First-principles data

With B2GP-PLYP-D3(BJ)//ωB97X-D3(BJ), we obtain for gaseous Nb(O)Me2⁻ (triplet, anion of: dimethyloxoniobium) (remark: a ground state's spin is unsure) a S–T gap E_singlet − E_triplet (without ZPVE) of -0.05 eV. With ωB97M-V/SMD//B3LYP-D4 with no outer waters, we obtain for the aqueous conversion of [In(C2H7NO)2(H2O)2]³⁺ (distorted octahedral, singlet, ligand bound by 2 alcohol OH and 2 amine N, protonated at coordinated alcohol O ×2) to [In(C2H7NO)2(H2O)3]³⁺ (octahedral, singlet, ligand bound by 1 alcohol OH and 2 amine N, protonated at alcohol O and coordinated alcohol O) (balanced by liquid water; ligand, in any protonation state: ethanolamine) (remark: not checked against measurements) a standard Gibbs free energy change at 25 °C of 10.4 kJ/mol.